First-principles data

compound  symmetry  system  functional  result  experimental value
K₆TiTe₄  #137  -  r2SCAN  calculated smallest direct gap 0.63 eV  -
LiSrBi  #194  -  HSE06  calculated smallest direct gap 1.23 eV  -
FeCr₄VS₈  #10  -  HSE06  calculated smallest direct gap 1.71 eV; mass per unit volume 3.95 g/cm3  -
Sr₂TiSnO₆  #87  -  r²SCANh  calculated smallest direct gap 4.58 eV; calculated band gap with SOC 4.56 eV; mass per unit volume 5.83 g/cm3; E_hull (compound itself excluded from the hull) 7 meV per atom  -
Tl₂CdSiTe₄  #121  -  HSEsol  calculated smallest direct gap 0.93 eV; mass per unit volume 7.17 g/cm3; E_hull (compound itself excluded from the hull) -17 meV per atom  density 7.075 g/cm³ (tetragonal, X-ray density)
MgP2O4F4  C2  no spin  r²SCAN+U  calculated smallest direct gap 6.31 eV  -
RbYCdO3  Cmcm  -  HSE06  calculated smallest direct gap 3.63 eV  -
NaBi(CO₃)₂  #155  -  HSE06  calculated smallest direct gap 5.22 eV; mass per unit volume 4.53 g/cm3  -